| Formula | Symmetry | System | Method | Remark | Result | measured |
|---|---|---|---|---|---|---|
| Ba2VSi2O8 | P4bm | - | r2SCAN+U | - | formation energy -3.17 eV per atom | - |
| chalcopyrite CuGaTe2 | I-42d | - | r2SCAN+rVV10 | - | net magnetic moment 0.00 μB per atom | - |
| MgHfN2 | I41/amd | - | r²SCAN | - | calculated band gap 1.19 eV | - |
| RbMnF4 | P21/c | - | r2SCAN+U | - | density 3.90 g/cm³; energy above competing phases -23 meV/atom | - |
| ZrTe | P-6m2 | - | r²SCAN | - | formation energy -1.04 eV per atom | - |
| SrCa2P2 | P-3m1 | - | AFQMC on cohesion (with the RPA's size correction) | - | cohesive energy by AFQMC 3.74 eV per atom; share of the cohesive energy that comes from correlation 36.2 % | - |
| BaBe(PO4)F | Cc | - | r²SCAN | - | formation energy -3.18 eV per atom | - |
| Zn2SiTe4 | I-42m | - | r2SCAN+rVV10 | - | volume 29.8 Å³ per atom | - |
| Sr2GdRuO6 | P2_1/c | - | HSE | - | calculated band gap 2.36 eV | - |
| InGa3O6 | Cm | - | r2SCAN+rVV10 | - | density 6.11 g/cm³; energy above competing phases 102 meV/atom; cohesive energy 4.87 eV/atom | - |
| silicon ditelluride (SiTe2) | P2_1/c | - | r2SCAN+rVV10 | - | bulk modulus 15 GPa | - |
| Al2GeTe(211) surface | I-42d | - | r²SCAN | - | surface energy 0.74 J/m² | - |
| GaTeCl | Pnnm | - | r2SCAN+rVV10 | - | net magnetic moment 0.00 μB per atom | - |
| CoAlSi(101) surface | Pnma | ISPIN = 1 | r²SCAN | - | work function 4.19 eV | - |
| K2MgGeSe4 | I-42m | - | r2SCAN+rVV10 | - | volume 26.4 Å³ per atom | - |
| Mg2Ni7 | C2/m | - | PBEsol+DMFT at 600 K with a fixed double counting, paramagnetic | - | paramagnet's gap by DMFT 0.0 eV; mass enhancement by DMFT 1.81; electronic heat capacity coefficient γ by DMFT, per formula unit 58.0 mJ/(mol K²); largest instantaneous local moment along one axis by DMFT 1.00 μB; paramagnet's largest lasting local moment along one axis by DMFT 0.24 μB | - |
| Co2Mn3O8 | Pmn2_1 | u: 2.0 | the RPA on the spins' coupling (on r2SCAN+U's orbitals) | - | lead of parallel spins by the RPA -67 meV per magnetic atom | - |
| ZnInAsSe | R3m | - | GW (G0W0@HSE06) | - | calculated band gap 1.39 eV | - |
| Tl4SeI2 | Cmce | (001) surface | r2SCAN+rVV10 | perhaps lowered by a distortion | surface energy 0.19 J/m² | - |
| scheelite-type calcium tungsten oxide | - | - | r2SCAN+U | - | formation energy -2.81 eV per atom | formation enthalpy = -392.5 kcal/mol (298 K) |
| Ti9O2N4 | P-3c1 | (01-13) surface | r²SCAN | - | work function 3.16 eV | - |
| Ca2SnGe2 | P4/mbm | - | r2SCAN+rVV10 | - | bulk modulus 52 GPa | - |
| Cu2GaAlTe4 | I-4 | - | r²SCAN | - | volume 27.4 Å³ per atom | - |
| CaCu2Se2 | P-3m1 | - | AFQMC on cohesion (against r2SCAN) | - | correction by AFQMC to the cohesive energy -0.18 eV per atom | - |